Computed values

## gas-phase dissociation WOCl4(NHMe2) → WCl4(NHMe2) + O
r2SCAN-D4//ωB97X-D3(BJ) results
remark: not checked against measurements
bond cleavage energy at 0 K: 6.07 eV

## Ru substituting for Co at the Σ11 (113)[1-10] symmetric tilt grain boundary in fluorite CoSi2, one solute atom per 0.94 nm²
PBEsol results
remark: not checked against measurements; the fracture surfaces are metastable
Rice-Wang change in work of separation per solute atom, solute at its most stable site on either fracture surface (negative if embrittling): 0.37 eV

## amorphous gallium zinc oxide with an atomic Ga:Zn ratio of 1:2, O atom (bonded to 1 Ga and 3 Zn; 3.58 Å from the defect) at an O vacancy holding one H (charge +1; as H on metal; the missing O was bonded to 4 Zn; nearest metals Zn at 1.8 Å, Zn at 2.0 Å, Zn at 2.5 Å, Zn at 3.0 Å and Ga at 3.0 Å)
r²SCAN results
remark: not checked against measurements; a learned potential made the glass; without the cell's charged background, about 0.2 eV higher per unit of positive charge; with the core hole its sign may differ
initial-state oxygen 1s core-electron binding energy minus its mean value in the film without defects: 0.27 eV
O 1s binding energy shift without final-state effects, relative to the same atom in the absence of the defect: -0.06 eV

## H-terminated Si(110) (one H per surface Si atom), etch step (*Si)(*SiH)2Si(OH) + H2O(g) → (*SiH)2Si(OH)2 + *SiH (H2O breaking the Si-Si back bond), in-plane cell area of 1.25 nm²
r2SCAN+rVV10 results
remark: so low a frequency is only rough
lower bound on the imaginary frequency of the transition state: 179 1/cm

## beta-gallium sesquioxide, interstitial nitrogen, spin-polarized, total moment 0 μB at charge state +3 and 1 μB at charge state +2, not the lowest-energy structure but a metastable one at charge state +3
HISS + one-dimensional multiphonon theory with HSE06 coupling results
remark: the same atoms are lower as another defect; other routes probably dominate; depends on where the coupling is taken; such values missed their lab check badly, and real capture can be far faster
electron capture cross section by direct multiphonon emission at 300 K for the defect in charge state +3: 1.1e-19 cm²

## gas-phase dissociation SiHMe(OEt)2 → SiH(OEt)2 + CH3
PBE0-D3(BJ)//ωB97X-D3(BJ) results
remark: not checked against measurements
bond cleavage energy at 0 K: 3.89 eV

## monoclinic hafnium(IV) oxide, carbon-carbon pair (C_O–C_O), charge +1, spin 1/2, on the O site with 3 Hf at a mean 2.08 Å and the O site with 3 Hf at a mean 2.08 Å, about C1 symmetry, nucleus: C with 1 C at 1.30 Å and 3 Hf at 2.29 to 2.62 Å, part of the defect and with the most spin
DD-PBE0 on HSE06 geometries results
isotropic ¹³C hyperfine coupling constant: 0.81 MHz
axial component b of the carbon-13 hyperfine tensor (A∥ = a + 2b): 22.2 MHz
net spin within the atom's Voronoi cell: 0.271 electrons

## gaseous AlH(NH2)2, name: diamidohydridoaluminium
CCSD(T)//ωB97X-D3(BJ) results
first vertical ionization energy: 9.57 eV